DFT results

When Li₄AgBr₅ (R3m, rhombohedral) is calculated with DFT-PBEsol, the average volume per atom is 25.4 Å³/atom.